Calculated properties

SnGe4S7Se3, sheet by PET-OMat-S (machine-learned potential) -> ΔE_mix vs. isostructural 2D Sn5S7Se3 and 2D Ge5S7Se3 11.07 meV/atom